DFT results

We ran PBE on Pb6SnSe7 in I4/mmm (-1% uniaxial strain along [001]) and found that its average transverse strain is 0.095 %. When CaFCl in P6_3/mmc (-0.75% uniaxial strain along [1-100]) is calculated with PBE, the average transverse strain is 0.319 %. When Pb2ZrSnO6 in R3m (-2.25% uniaxial strain along [0001]) is calculated with PBE, the average transverse strain is 0.527 %. We ran PBEsol on CrTiNbN3 in P-3m1 (+1.2% uniaxial strain along [0001]) and found that its average transverse strain is -0.387 %. We ran PBE on 3R-AgNiO2 in R-3m (-1.6% uniaxial strain along [11-20]) and found that its average transverse strain is 0.670 %. When ScAlO3 in R3c (-1% uniaxial strain along [1-100]) is calculated with r2SCAN, the average transverse strain is 0.313 %. We ran PBE on ordered Mg0.5Zn0.5Se in P3m1 (-1% uniaxial strain along [1-100]) and found that its average transverse strain is 0.313 %. We ran PBE on La3TiAl2O9 in P4/mmm (-1% uniaxial strain along [110]) and found that its average transverse strain is 0.273 %. We ran PBEsol on Mn3NiN in P4/mmm (+1% uniaxial strain along [110]) (remark: doubtful) and found that its average transverse strain is -0.324 %. When GeSiCSn in P3m1 (-1.6% uniaxial strain along [11-20]) is calculated with PBE, the average transverse strain is 0.317 %. When HfNbCN in R3m (+3% uniaxial strain along [1-100]) is calculated with r2SCAN, the average transverse strain is -0.695 %. When TiAs in P63/mmc (-0.5% uniaxial strain along [1-100]) is calculated with PBE, the average transverse strain is 0.145 %. We ran LDA on Zr2N2S in P63/mmc (+1.5% uniaxial strain along [1-100]) and found that its average transverse strain is -0.497 %. We ran PBE on Sc2In2AlN5 in I4mm (+0.8% uniaxial strain along [001]) and found that its average transverse strain is -0.220 %. When NaYF4 in R-3m (+1.5% uniaxial strain along [0001]) is calculated with PBE, the average transverse strain is -0.207 %. We ran PBE on Ga3NAs2 in P3m1 (+0.5% uniaxial strain along [0001]) and found that its average transverse strain is -0.111 %. We ran PBE on Au3In2 in P-3m1 (+1% uniaxial strain along [11-20]) and found that its average transverse strain is -0.476 %. When TiMo2Ni9 in R3m (-1% uniaxial strain along [0001]) is calculated with PBEsol, the average transverse strain is 0.266 %. We ran r2SCAN on YAlGa2N4 in I-4 (+1.6% uniaxial strain along [001]) and found that its average transverse strain is -0.623 %. We ran PBE+D3(BJ) on ordered W0.25Mo0.75S2 in P-6m2 (-1.5% uniaxial strain along [11-20]) and found that its average transverse strain is 0.257 %. We ran PBE on WN2 in P6_3/mmc (+1.2% uniaxial strain along [0001]) and found that its average transverse strain is -0.305 %. When TaWSe4 in P-6m2 (-0.75% uniaxial strain along [11-20]) is calculated with PBE+D3(BJ), the average transverse strain is 0.185 %. We ran PBE on CoCuAl2 in P4/mmm (-3% uniaxial strain along [001]) and found that its average transverse strain is 1.234 %. When ordered Ga0.5Al0.5Bi in P-4m2 (+2% uniaxial strain along [001]) is calculated with PBE, the average transverse strain is -0.659 %.